Formula  Space group  Functional  Result
BaZnH  P4/nmm  r2SCAN+rVV10  total magnetic moment per atom 0.0 μB/atom
monoclinic CsNbB₂O₆  #8  r2SCAN  theoretical minimum direct band gap 4.23 eV
rhombohedral Zr₂PPo  #166  phonons alone in PBEsol, at 300 K  electron mean free path at 300 K 6.2 nm
chalcopyrite zinc silicon arsenide  #122  r2SCAN+D4  average electron effective mass 0.35 m_e
trigonal CuAuBi₂  #164  r2SCAN  mean atomic volume 23 Å^3/atom
cubic CaPtH₃  #221  PBE  crystal density 7.56 g/cm³; energy above the convex hull of competing phases -15 meV atom⁻¹; cohesive energy of the solid 3.39 eV/atom; N(E_F) 0.14 per eV per atom
monoclinic Al₃B₄N  #8  r2SCAN  enthalpy of formation -0.4 eV/atom
tetragonal MgNbNi₂Sb₂  #115  r2SCAN  total magnetic moment per atom 0.0 μB/atom
hexagonal HgTaS₂  #194  r2SCAN+rVV10  minimum plasma energy over polarizations 0.93 eV; α_sol (flat surface) 64 %; reflectivity at 633 nm 35 %; T_vis (daylight, 10 nm thick film) 42 %; polarization-dependent reflectance difference (633 nm) 24 points
trigonal Si₃As₂PCl₃  #157  r2SCAN+rVV10  enthalpy of formation -0.7 eV/atom
rhombohedral NaLi₂Cu₂S₃  #166  r2SCAN  energy width ΔE of the transparent range above the lowest plasmon resonance 2.31 eV; energy width of the hyperbolic regime 0.83 eV; metric chroma (C*) 10; lightness in CIE L*a*b* colour space 31; colour coordinate a* -1; yellowness (b*) -10
TlIn3AsP3  Pmm2  HSE06 with spin-orbit coupling  CBM Rashba splitting coefficient calculated with HSE06 0.20 eV Å; Rashba spin-orbit coupling parameter at the top of the valence band in HSE06 0.06 eV Å; HSE06 overall share of conduction-band-edge spins along a single axis 51 %; difference between the minimum direct gap and the fundamental gap (HSE06+SOC) 0.00 eV; HSE06-calculated overall uniaxial share of spin polarisation at the valence band edge 76 %; valley splitting at the valence band maximum (HSE06) 0.000 meV